Crystal	Symmetry	Case	Method	Remark	Highest-frequency Γ mode without LO–TO splitting [cm⁻¹]	measured
ordered In0.375Ga0.625P0.25As0.75	R3m	ε_biax = +0.8% in the (0001) plane	MACE-MPA-0+D3(BJ) (machine-learned potential)	without LO-TO splitting	351	-
Sc2SnAs	R-3m	-	DFT-PBEsol	without LO-TO splitting	278	-
HfSn2Te6	P-3m1	-	vdW-DF3-opt2	without LO-TO splitting	168	-
ordered Ge0.25Si0.75O2	Pmmm	-	DFT-PBEsol	without LO-TO splitting	913	-
L12 Pt3Ag	Pm-3m	+0.8% biaxial strain in the (001) plane	EAM (force field)	without LO-TO splitting	187	-
ScZrRuCo	P4mm	+2.4% biaxial strain in (100), no Poisson relaxation	DFT-r2SCAN	without LO-TO splitting	286	-
AlB2-type TaB2	P6/mmm	+2.4% biaxial strain in the (10-10) plane	DFT-PBEsol	doubtful; without LO-TO splitting	814	-
Mg4Au4GaHg3	P-43m	-	MACE-MPA-0 (machine-learned potential)	without LO-TO splitting	203	-
LaCu3B	Pm-3m	-	PET-OMAD-S (machine-learned potential)	without LO-TO splitting	445	-
La6LuScO2	Fm-3m	+0.5% biaxial strain in the (001) plane	DFT-PBEsol	without LO-TO splitting	343	-
PtCuAl6	P4/mmm	-	DFT-PBEsol	without LO-TO splitting	349	-
infinite-layer LaNiO2	-	-	LDA+U	doubtful; without LO-TO splitting	572	-
Ti3Cu	Pm-3n	-	DFT-PBEsol	without LO-TO splitting	301	-
Nb3TaMo4	P4/mmm	-	DFT-HSE06	without LO-TO splitting	268	-
Ca2LaTaO6	R-3	-	DFT-HSE06	without LO-TO splitting	775	-
TiSTe	P-3m1	-	r2SCAN+rVV10	without LO-TO splitting	358	-
cadmium metaborate (CdB2O4)	Cccm	uniaxial [100] strain of -1.6%	DFT-r2SCAN	without LO-TO splitting	1271	-
NbAgCu4	F-43m	-	DFT-HSE06	without LO-TO splitting	342	-
CaNi2LiZn2	P-3m1	-	DFT-PBEsol	without LO-TO splitting	384	-
MnAlSn	Pnma	ε_biax = -1.6% in the (001) plane	DFT-PBEsol	without LO-TO splitting	369	-
AgAl2Te3I	Cm	-	MACE-MPA-0 (machine-learned potential)	without LO-TO splitting	317	-
Y3Fe2Mg	P4/mmm	-	DFT-r2SCAN	doubtful: it relaxed to a cell whose proportions differ from the given one's by over 8%; without LO-TO splitting	216	-
LiZr3	Pmmn	-	SevenNet-l3i5 (machine-learned potential)	without LO-TO splitting	440	-
Zn4SSeTe2	Cm	-1.5% uniaxial strain along [010]	DFT-PBEsol	without LO-TO splitting	300	-
Mo2Ge	P-31m	-	PET-OMAD-S (machine-learned potential)	without LO-TO splitting	325	-
RhPt5	C2/m	uniaxial [100] strain of +1.2%	SevenNet-0 (machine-learned potential)	without LO-TO splitting	170	-
CsKCaBrI3	Imm2	-	DFT-PBEsol	without LO-TO splitting	224	-
Sr3SbBr3	Pm-3m	-	DFT-PBEsol	without LO-TO splitting	163	-
hafnium triselenide (HfSe3)	P21/m	uniaxial [010] strain of +0.75%	r2SCAN+D3(BJ)	without LO-TO splitting	294	unstrained HfSe3 (type B, P21/m): highest zone-centre phonon 296 cm⁻¹ (Ag diatomic stretching mode, Raman scattering)
ordered Cu2Sn0.5Si0.5S3	Cm	-	DFT-PBEsol	without LO-TO splitting	512	-
Ni2CuAl3	Cmmm	under 20 GPa pressure	DFT-PBEsol	without LO-TO splitting	410	-
FeB-type TiSi	Pnma	-0.8% biaxial strain in the (100) plane	DFT-r2SCAN	without LO-TO splitting	473	-